First-principles data

MACE-MPA-0 (machine-learned potential) run on UPt5Al2 [I4/mmm] finished: bulk modulus = 193 GPa
SevenNet-l3i5 (machine-learned potential) run on CuNi2In [I-4m2] finished: bulk modulus = 135 GPa
PBEsol run on ZrTi3Bi2P2 [P3m1] finished: bulk modulus = 115 GPa
MACE-MPA-0+D3(BJ) (machine-learned potential) run on Ba4Bi2Se [I4/mmm] finished: bulk modulus = 26 GPa
rev-vdW-DF2 run on PoBiBr [P3m1] finished: bulk modulus = 25 GPa
MACE-MPA-0 (machine-learned potential) run on VCu6In [P4/mmm] (remark: not the ground state) finished: bulk modulus = 114 GPa
MACE-MPA-0 (machine-learned potential) run on Lu4P3Bi [Pm-3m] finished: bulk modulus = 84 GPa
PBEsol run on ZrHfSi [I4/mmm], with the lattice vectors of ZrTiSi finished: bulk modulus = 195 GPa
PBEsol run on Fe2VCSn [P4/mmm] (remark: not the ground state) finished: bulk modulus = 165 GPa
SevenNet-0 (machine-learned potential) run on CrTiTaC3 [Imm2] finished: bulk modulus = 269 GPa
EAM (force field) run on Co2Pt3Ni3 [Pm] finished: bulk modulus = 204 GPa
rev-vdW-DF2 run on Sc2S2Se [R-3m] finished: bulk modulus = 37 GPa